At the r2SCAN+D3(BJ) level, Sb4Se3 [R-3m, rhombohedral] (+1% uniaxial strain along [1-100]) shows a frequency of the lowest Γ-point optical mode (negative values denote imaginary frequencies) of 25.43 cm^-1.
At the GGA-PBEsol level, Pb2FeWO6 (lead iron tungsten oxide) [Fm-3m, cubic] shows a computed bandgap energy of 0.0 eV.